Computed values

According to rev-vdW-DF2, Ir_Ti in TiSi₂(111) (C54 phase, Si-terminated, site depth 4.7 Å) (unit cell with a < b < c) (remark: this method missed its lab check on pure metals; the clean surface is partly reconstructed) has an Ir_Ti defect formation energy with chemical potentials from solid Ir and solid Ti of 1.02 eV.
According to r2SCAN+rVV10 on rescaled rev-vdW-DF2 geometries, the B_Co defect 0.2 Å beneath the Al/Co-terminated (110) surface of CoAl (remark: the same calculation in rev-vdW-DF2 missed its lab check on pure metals; the slab may have a lower magnetic state) has a B-for-Co substitutional energy with μ(B) = E(BH₃, gas) − (3/2)E(H₂, gas) and μ(Co) = E(FM bulk Co) per atom of 0.36 eV.
At the rev-vdW-DF2 level, B in place of one Si atom 5.0 Å below the Ni/Si-terminated NiSi(010) surface (axes b < a < c) (remark: this method missed its lab check on pure metals) shows a B-on-Si defect formation energy E_f (chemical potentials: gas-phase BH₃ − 3/2 H₂ for B, elemental solid for Si) of 0.13 eV.
According to rev-vdW-DF2, a single Ag-for-Ru substitution 4.3 Å under the terminating Al plane of RuAl(100) (remark: this method missed its lab check on pure metals) has an Ag_Ru defect formation energy with chemical potentials from solid Ag and solid Ru of 0.49 eV.
At the BEEF-vdW on rescaled rev-vdW-DF2 geometries level, the tetragonal MoSi₂(110) surface (Mo/Si-terminated) containing one N-on-Mo point defect 0.1 Å deep (off-site relaxation of N) (remark: the same calculation in rev-vdW-DF2 missed its lab check on pure metals; metastable, as the impurity lies over 1 eV lower away from the site) shows a N-on-Mo defect formation energy E_f (chemical potentials: gas-phase NH₃ − 3/2 H₂ for N, elemental solid for Mo) of 2.33 eV and a seg. energy (ref. like site at depth 4.6 Å, negative favors this site) of -2.97 eV.
According to r2SCAN+rVV10 on rescaled rev-vdW-DF2 geometries, O substituting for one Ru atom 2.3 Å beneath the stepped Ru(101̄5) surface (off-site relaxation of O) (remark: the same calculation in rev-vdW-DF2 missed its lab check on pure metals; metastable, as the impurity lies over 1 eV lower away from the site) has an incorporation energy of O in place of Ru (vs. gaseous H₂O less H₂ for O, crystalline Ru for the removed atom) of 3.31 eV and a seg. energy (ref. like site at depth 3.9 Å, negative favors this site) of -0.39 eV.
At the BEEF-vdW on rescaled rev-vdW-DF2 geometries level, O in place of one Si atom 4.2 Å below the Si-terminated TaSi2(10-12) surface (O relaxes off the site) (remark: the same calculation in rev-vdW-DF2 missed its lab check on pure metals) shows an incorporation energy of O in place of Si (vs. gaseous H₂O less H₂ for O, crystalline Si for the removed atom) of 2.89 eV.
At the RPBE on rescaled rev-vdW-DF2 geometries level, Cu in place of one Mo atom 0.7 Å below the Mo(111) surface (remark: the same calculation in rev-vdW-DF2 missed its lab check on pure metals) shows a Cu_Mo defect formation energy with chemical potentials from solid Cu and solid Mo of 0.32 eV.
At the BEEF-vdW on rescaled rev-vdW-DF2 geometries level, Al in place of one Ti atom 0.2 Å below the TiN(100) surface (remark: the same calculation in rev-vdW-DF2 missed its lab check on pure metals) shows an Al_Ti defect formation energy with chemical potentials from solid Al and solid Ti of 1.61 eV and a seg. energy (ref. like site at depth 4.2 Å, negative favors this site) of 0.08 eV.
At the BEEF-vdW on rescaled rev-vdW-DF2 geometries level, a single As dopant replacing a host atom 1.8 Å under the Cu(100) surface (remark: the same calculation in rev-vdW-DF2 missed its lab check on pure metals) shows an As-on-Cu defect formation energy E_f (chemical potentials: gas-phase AsH₃ − 3/2 H₂ for As, elemental solid for Cu) of -0.30 eV and a seg. energy (ref. like site at depth 5.4 Å, negative favors this site) of 0.22 eV.
At the BEEF-vdW on rescaled rev-vdW-DF2 geometries level, a single Ir-for-Al substitution 2.5 Å under the mixed Al–Sc termination of Al₃Sc(111) (remark: the same calculation in rev-vdW-DF2 missed its lab check on pure metals) shows an Ir_Al defect formation energy with chemical potentials from solid Ir and solid Al of -0.84 eV and a seg. energy (ref. like site at depth 4.9 Å, negative favors this site) of 0.10 eV.
At the r2SCAN+rVV10 on rescaled rev-vdW-DF2 geometries level, a single Br dopant replacing a host atom 4.6 Å under the Ta(110) surface (remark: the same calculation in rev-vdW-DF2 missed its lab check on pure metals) shows a substitutional formation energy E_f (μ_Br from gaseous HBr minus 1/2 H₂, μ_Ta from bulk solid Ta) of 2.42 eV.
At the rev-vdW-DF2 level, a single W-for-Mo substitution 0.6 Å under the terminating Si plane of Mo₃Si(110) (remark: this method missed its lab check on pure metals) shows a W_Mo defect formation energy with chemical potentials from solid W and solid Mo of 0.39 eV and a seg. energy (ref. like site at depth 4.1 Å, negative favors this site) of 0.04 eV.
According to RPBE on rescaled rev-vdW-DF2 geometries, S_Rh in the first atomic plane of stepped Rh(211) (remark: the same calculation in rev-vdW-DF2 missed its lab check on pure metals) has an incorporation energy of S in place of Rh (vs. gaseous H₂S less H₂ for S, crystalline Rh for the removed atom) of -1.25 eV.
At the RPBE on rescaled rev-vdW-DF2 geometries level, As_Rh in RhSi(011) (structure type MnP, Si termination, depth 0.5 Å) (b < a < c setting, As relaxes off-site) (remark: the same calculation in rev-vdW-DF2 missed its lab check on pure metals; metastable, as the impurity lies lower away from the site) shows an As-on-Rh defect formation energy E_f (chemical potentials: gas-phase AsH₃ − 3/2 H₂ for As, elemental solid for Rh) of 1.30 eV.
According to BEEF-vdW on rescaled rev-vdW-DF2 geometries, Ir substituting for one Al atom in the top layer of Al/Ni-terminated NiAl(110) (remark: the same calculation in rev-vdW-DF2 missed its lab check on pure metals) has an Ir_Al defect formation energy with chemical potentials from solid Ir and solid Al of 1.55 eV and a seg. energy (ref. like site at depth 4.2 Å, negative favors this site) of 0.19 eV.
At the r2SCAN+rVV10 on rescaled rev-vdW-DF2 geometries level, a single Sb dopant replacing a host atom 4.4 Å under the W(110) surface (remark: the same calculation in rev-vdW-DF2 missed its lab check on pure metals) shows a Sb-on-W defect formation energy E_f (chemical potentials: gas-phase SbH₃ − 3/2 H₂ for Sb, elemental solid for W) of 0.76 eV.
According to RPBE on r2SCAN geometries, substitutional Ir on the Ti site in amorphous Ti₃₅Al₁₅N₅₀ (mean across local environments, one per site) (remark: not checked against measurements; a learned potential made the glass) has an E_sub (vs. bulk Ir and bulk Ti) of 3.28 eV.
At the BEEF-vdW on rescaled rev-vdW-DF2 geometries level, Ag in place of one Ti atom 4.0 Å below the Al-terminated Al3Ti(110) surface (remark: the same calculation in rev-vdW-DF2 missed its lab check on pure metals) shows an Ag_Ti defect formation energy with chemical potentials from solid Ag and solid Ti of 1.60 eV.
At the BEEF-vdW on rescaled rev-vdW-DF2 geometries level, Sc_Si in CoSi₂(111) (Si-terminated, top-plane site) (remark: the same calculation in rev-vdW-DF2 missed its lab check on pure metals; the thin clean slab is slightly more stable with its upper planes slid) shows a Sc_Si defect formation energy with chemical potentials from solid Sc and solid Si of -0.45 eV and a seg. energy (ref. like site at depth 6.1 Å, negative favors this site) of -0.80 eV.
According to BEEF-vdW on rescaled rev-vdW-DF2 geometries, a single I-for-Nb substitution 0.7 Å under the terminating Si plane of NbSi₂(101̄2) (off-site relaxation of I) (remark: the same calculation in rev-vdW-DF2 missed its lab check on pure metals; a host atom moved far off its site) has a substitutional formation energy E_f (μ_I from gaseous HI minus 1/2 H₂, μ_Nb from bulk solid Nb) of 0.56 eV.
According to r2SCAN+rVV10 on rescaled rev-vdW-DF2 geometries, a γ-TiAl(110) slab with one Hf-for-Al substitution in the top atomic layer of its Al-terminated surface (indices in the basis of the four-atom cell's lattice vectors) (remark: the same calculation in rev-vdW-DF2 missed its lab check on pure metals; the slab may have a lower magnetic state) has a Hf_Al defect formation energy with chemical potentials from solid Hf and solid Al of 1.23 eV and a seg. energy (ref. like site at depth 5.5 Å, negative favors this site) of -0.37 eV.
According to r2SCAN+rVV10 on rescaled rev-vdW-DF2 geometries, a single B-for-Al substitution 4.3 Å under the mixed Al–Rh termination of RhAl(110) (remark: the same calculation in rev-vdW-DF2 missed its lab check on pure metals) has a B-on-Al defect formation energy E_f (chemical potentials: gas-phase BH₃ − 3/2 H₂ for B, elemental solid for Al) of 2.03 eV.
According to RPBE on rescaled rev-vdW-DF2 geometries, In in place of one Pt atom 4.6 Å below the Pt(111) surface (remark: the same calculation in rev-vdW-DF2 missed its lab check on pure metals) has an In-on-Pt defect formation energy E_f (chemical potentials: gas-phase InH₃ − 3/2 H₂ for In, elemental solid for Pt) of -3.00 eV.